Computed values

According to ωB97M-V/C-PCM//B3LYP-D4, the Ga-As hydrolysis step in acidic wet etching of GaAs (modeled by the Ga(OH)2(H2O)-AsH2 cluster) with aqueous H3O⁺ (no further explicit waters, etchant at 1 mol/L, hydrolysis) (remark: this method missed its lab check; the metal has fewer neighbors than in many solids, so may react far more easily than its film; the metal may hold too few waters; with so few waters the separated reactants lie too high, so the etchant seems too reactive; ωB97M-V's barriers on metals are below measured ones) has a ΔG‡(25 °C, largest rise from reactants or any earlier minimum) of 91.3 kJ mol⁻¹ and a common logarithm of the transition-state theory (TST) rate per bond per second in 1 molar etchant at 25 °C of -3.2.

At the hybrid DFT (HSE06) level, argon at an interstitial site in t-zirconium oxide (remark: this charge state isn't settled) shows a dNN(Ar–O) at q = -2 of 2.42 Å.

According to LAK on r²SCAN geometries, an O vacancy (charge +1; the missing O was bonded to 1 In, 1 Ga and 2 Zn; nearest metals Ga at 1.9 Å, In at 2.2 Å, Zn at 2.4 Å, Zn at 2.6 Å and Ga at 3.4 Å) in melt-quenched amorphous InGaZnO4 (quench rate 270 K/ps) (remark: not checked against measurements; a learned potential made the glass; this form is never the stable one in HSE06) has an rms width of the whole ESR spectrum from In, Ga and H hyperfine coupling of 91.0 mT, a standard deviation of the full EPR spectrum due to In, Ga and H hyperfine splittings excluding the largest-contributing nucleus of 30.5 mT and a PR_spin (fraction of cell, ≈170 atoms) of 0.040.

At the HSE06 on r²SCAN+rVV10 geometries level, h-BN-like AlN constrained to flat layers with 16.7% cation-site B forming continuous columns along [0001] (relaxed lattice, Al40B8N48 simulation cell) (remark: not checked against measurements) shows a ΔE_VBM with respect to the wurtzite phase (aligned at anion sites) of 2.15 eV and a conduction band edge position relative to the wurtzite conduction band edge, aligned at the anions of -0.18 eV.

At the PBEsol on r²SCAN geometries level, one impact of a neutral 15 eV Ar atom on Si(100)-(2×1), with one F on each dimer atom (incident along the normal, aimed at a point 0.1 Å from the highest atom, which is F, on a line that passes 0.11 Å from F 1.5 Å above the top and 0.60 Å from Si at the top, slab at 0 K) (remark: not checked against measurements; one trajectory, not a mean) shows a net energy change of the relaxed slab plus any departed species at rest, relative to the pristine slab and the free projectile of 3.27 eV.

According to harmonic transition-state theory on RPBE//rev-vdW-DF2, the dissociation of adsorbed CH2CCHCCH into adsorbed CHCCHCCH and H on Mo(321) has a log10 of the rate constant of the forward reaction in s⁻¹ at 200 °C of 8.0, a log10 of the rate constant of the forward reaction in s⁻¹ at 300 °C of 8.8, a log10 of the rate constant of the forward reaction in s⁻¹ at 400 °C of 9.4, a log10 of the site-normalized backward rate constant in s⁻¹ at unit coverages, 300 °C of 5.0 and a log10 of the reactive sticking coefficient at 300 °C of 0.0.

At the ωB97X-D3(BJ) level, gaseous HfHF2 (name: difluorohydridohafnium) shows a harmonic wavenumber of normal mode 1 of 6 in order of increasing frequency of 27 cm⁻¹, a harmonic wavenumber of normal mode 2 of 6 in order of increasing frequency of 143 cm⁻¹, a harmonic wavenumber of normal mode 3 of 6 in order of increasing frequency of 501 cm⁻¹, a harmonic wavenumber of normal mode 4 of 6 in order of increasing frequency of 644 cm⁻¹, a harmonic wavenumber of normal mode 5 of 6 in order of increasing frequency of 661 cm⁻¹ and a harmonic wavenumber of normal mode 6 of 6 in order of increasing frequency of 1655 cm⁻¹.

At the r²SCAN+rVV10 level, F adsorbed on clean diamond C(100)-2×1 with unbuckled dimers, 2.0 atoms/nm² (cell area 1.01 nm²) (remark: from a provisional projection; r2SCAN+rVV10's magnetism here may be an artefact) shows a F-C ICOHP (avg.), added F attached to 1 C of -12.41 eV and an average covalent bond order ICOBI between F and C for newly added F bonded to 1 C of 0.89.